Calculations on MgRh₃B (Pm3̄m) with r2SCAN meta-GGA yield an interband imaginary permittivity ε″ at 3 eV of 15 and an interband imaginary permittivity ε″ at 5 eV of 4.9.
Calculations on SrLa₂Ni₄Ga₂ (C2/m) with r2SCAN meta-GGA yield a hyperbolic spectral bandwidth Δ(ħω) of 0.00 eV and a ⟨ε_2^inter⟩ (800–2500 nm) of 38.
With r2SCAN+rVV10 shifted to the HSE06 gap, we obtain for HgAl₂Po₄ (I4̄) a long-wavelength index of refraction of 3.33, an electronic dielectric constant of 11.1, a real refractive index (589 nm) of 4.28, a Δn (long-wavelength limit) of 0.093, a birefringence Δn at 589 nm of 0.009 and a direct absorption onset at α = 1 μm⁻¹ of 0.93 eV.
Calculations on YMnRh₂ (Fm3̄m) with r2SCAN meta-GGA yield an average Bader volume of Y of 13.1 Å³, an average Bader volume of Mn of 12.8 Å³ and an average Bader volume of Rh of 20.9 Å³.